Computed values

Formula & Case & Method & Hirshfeld charge on the Sb atom [e] & Hirshfeld charge on the F atom [e] & Hirshfeld charge on each Br atom [e] & Hirshfeld spin population on the Sb atom & Hirshfeld spin population on the F atom & Hirshfeld spin population on each Br atom \\
\hline
gaseous SbFBr2⁻ & doublet, anion of: dibromofluoroantimony & ωB97X-D3(BJ) & 0.23 & -0.29 & -0.47 & 0.84 & 0.05 & 0.06 \\